1. Bi2Ga2AlSb5 (bismuth gallium aluminum antimonide) in R3m, lattice fixed to that of In2Ga2AlSb5: PET-OMAD-S (machine-learned potential) (remark: without LO-TO splitting) top zone-centre optical mode 309 1/cm
2. zinc-blende AlP, +2% axial strain in the [110] direction: DFT-PBEsol (remark: without LO-TO splitting) top zone-centre optical mode 434 1/cm; vs measured: unstrained AlP (zincblende, F-43m): zone-centre TO phonon 54.5 meV
3. intermetallic NbWAl in Imma: DFT-HSE06 (remark: without LO-TO splitting) top zone-centre optical mode 533 1/cm
4. intermetallic IrRhZnAl in F-43m: HSEsol+SOC (remark: without LO-TO splitting) top zone-centre optical mode 321 1/cm
5. CaInVF6 (calcium indium vanadium fluoride) in P312, -1.5% axial strain in the [0001] direction: DFT-r2SCAN (remark: without LO-TO splitting) top zone-centre optical mode 501 1/cm
6. Mn2PtGe in P4/mmm, -3.6% uniaxial strain along [100], other dimensions held: HSE12 (remark: without LO-TO splitting) top zone-centre optical mode 258 1/cm
7. Cs2Na2HgAs2 (cesium sodium mercury arsenide) in R-3m: PBEsol+SOC (remark: without LO-TO splitting) top zone-centre optical mode 241 1/cm
8. AsBaF in Cmcm, biaxially strained by +1% in the (001) plane: PET-MAD-S 1.6 (machine-learned potential) (remark: without LO-TO splitting) top zone-centre optical mode 237 1/cm
9. AgCuRb2Se4Zn2 in C2/m: DFT-PBEsol (remark: without LO-TO splitting) top zone-centre optical mode 314 1/cm
10. Zn2SiO4 in Imma: SevenNet-l3i5+D3(BJ) (machine-learned potential) (remark: without LO-TO splitting) top zone-centre optical mode 736 1/cm
11. CaMg2H6 (calcium magnesium hydride) in P4/mmm, biaxially strained by +0.8% in the (110) plane: DFT-r2SCAN (remark: without LO-TO splitting) top zone-centre optical mode 1729 1/cm
12. MoReSSe3 in P3m1: r2SCAN+D3(BJ) (remark: without LO-TO splitting) top zone-centre optical mode 431 1/cm
13. AgFe2IO6 in R3: HISS (remark: without LO-TO splitting) top zone-centre optical mode 761 1/cm
14. HfTiInN (hafnium titanium indium nitride) in P-3m1: DFT-PBEsol (remark: without LO-TO splitting) top zone-centre optical mode 571 1/cm
15. Na2ZrO3 (sodium zirconium oxide) in C2/c: DFT-r2SCAN (remark: without LO-TO splitting) top zone-centre optical mode 717 1/cm
16. Mg3Se3TeZn in Pm: PET-OMat-S (machine-learned potential) (remark: without LO-TO splitting) top zone-centre optical mode 286 1/cm